Computed values

| Crystal | Functional | Remark | Reaction threshold energy from thermochemistry at 0 K [eV] |
|---|---|---|---|
| gas-phase dissociative ionization e⁻ + BH(OMe) → BH + OCH3⁺ (rearranged) + 2 e⁻ | ωB97M-V//ωB97X-D3(BJ) | not checked against measurements | 12.17 |
| gas-phase dissociative ionization e⁻ + SiCpH3 → SiH3 + Cp⁺ + 2 e⁻ | CCSD(T)//ωB97X-D3(BJ) | not checked against measurements | 11.41 |
| dipolar dissociation (DD) channel e⁻ + SnH(CF3) → H⁻ + [Sn(CF3)]⁺ + e⁻ (gas phase) | PBE0-D3(BJ)//ωB97X-D3(BJ) | not checked against measurements | 9.61 |
| electron-induced breakup of a free SiH2(C2H4) molecule into structurally rearranged SiH(C2H4)⁺, a neutral hydrogen atom and 2 outgoing electrons | ωB97M-V//ωB97X-D3(BJ) | not checked against measurements | 10.46 |
| gas-phase dissociative electron attachment e⁻ + AlCl(NHtBu) → Al(NHtBu) + Cl⁻ | r2SCAN-D4//ωB97X-D3(BJ) | not checked against measurements | 0.10 |
| the gas-phase ion-pair formation e⁻ + InMe2Et → InMe2⁺ + C2H5⁻ + e⁻ | B2GP-PLYP-D3(BJ)//ωB97X-D3(BJ) | not checked against measurements | 8.54 |
| gas-phase dissociative ionization e⁻ + SiH(NEt2) → SiH⁺ + NEt2 + 2 e⁻ | B2GP-PLYP-D3(BJ)//ωB97X-D3(BJ) | not checked against measurements | 11.90 |
| gas-phase electron-impact dissociative ionization GeCl3Br + e⁻ → Cl⁺ + GeCl2Br + 2e⁻ | B2GP-PLYP-D3(BJ)//ωB97X-D3(BJ) | not checked against measurements | 16.60 |
| dissociative electron attachment to gas-phase SiCl3Br yielding Br⁻ and SiCl3 | CCSD(T)//ωB97X-D3(BJ) | not checked against measurements | 0.65 |
| the gas-phase dissociative electron attachment e⁻ + TeH(OMe) → Te(OMe) + H⁻ | ωB97M-V//ωB97X-D3(BJ) | not checked against measurements | 1.83 |
| dissociative electron attachment to gas-phase PH2Br yielding H⁻ and PHBr | r2SCAN-D4//ωB97X-D3(BJ) | not checked against measurements | 2.43 |
| gas-phase dissociative electron attachment e⁻ + TiCl2(OEt) → TiCl(OEt) + Cl⁻ | ωB97M-V//ωB97X-D3(BJ) | not checked against measurements | 1.11 |
| the gas-phase ion-pair formation e⁻ + HfCl(NMe2)3 → HfCl(NMe2)2⁺ + NMe2⁻ + e⁻ | ωB97M-V//ωB97X-D3(BJ) | not checked against measurements | 9.73 |
| gas-phase dissociative electron attachment e⁻ + InH2(SMe) → InH2⁻ + SMe | CCSD(T)//ωB97X-D3(BJ) | not checked against measurements | 1.72 |
| dissociative electron attachment to gas-phase CrO2F yielding F⁻ and CrO2 | PBE0-D3(BJ)//ωB97X-D3(BJ) | not checked against measurements; the double hybrid and the other functionals disagree | 1.52 |
| dissociative ionization of gas-phase BCl2(NCO) by electron impact to give BCl(NCO)⁺ + Cl + 2e⁻ | ωB97M-V//ωB97X-D3(BJ) | not checked against measurements | 11.95 |
| dissociative electron capture by NbO2(OH) in the gas phase giving NbO2 + OH⁻ | CCSD(T)//ωB97X-D3(BJ) | not checked against measurements; some of this molecule's thresholds have a large triples correction | 3.13 |
| dissociative ionization of gas-phase Nb(O)H3 by electron impact to give NbH3⁺ + O + 2e⁻ | r2SCAN-D4//ωB97X-D3(BJ) | not checked against measurements | 16.16 |
| gas-phase dissociative ionization e⁻ + WO2(OEt)2 → WO(OEt)2 + O⁺ + 2 e⁻ | r2SCAN-D4//ωB97X-D3(BJ) | not checked against measurements | 20.97 |
| dissociative ionization of gas-phase AlH2Br by electron impact to give AlHBr⁺ + H + 2e⁻ | B2GP-PLYP-D3(BJ)//ωB97X-D3(BJ) | not checked against measurements | 10.72 |
| the gas-phase dissociative ionization e⁻ + HfCp2F → HfCpF + Cp⁺ + 2 e⁻ | B2GP-PLYP-D3(BJ)//ωB97X-D3(BJ) | not checked against measurements | 12.85 |
| the gas-phase dissociative electron attachment e⁻ + BMe2(SiCl3) → BMe(SiCl3)⁻ + CH3 | B2GP-PLYP-D3(BJ)//ωB97X-D3(BJ) | not checked against measurements | 2.79 |
| the gas-phase dissociative electron attachment e⁻ + TeHF → TeF⁻ + H | ωB97M-V//ωB97X-D3(BJ) | not checked against measurements | 0.47 |
| the gas-phase dissociative ionization e⁻ + W(OMe)2 → W(OMe) + OCH3⁺ (rearranged) + 2 e⁻ | r2SCAN-D4//ωB97X-D3(BJ) | not checked against measurements; a ground state's spin is unsure | 12.46 |